GGA-PBEsol predicts that Zr2ScIr6Co3 in C2/m (remark: doubtful: the cell and its end members may not have kept one structure) has a formation energy referenced to the P4/mmm phases of ZrIr2Co and ScIr2Co of 3.294 meV atom⁻¹.